Calculated properties

Al1 Fe3 Pt12 (No. 123), (001) plane strained biaxially by +2.25%, remaining dimensions unchanged by HISS -> calculated VBM–CBM gap 0.00 eV
Ag1 Cu2 Mn1 Se4 (No. 40) by OFR2 -> calculated VBM–CBM gap 0.00 eV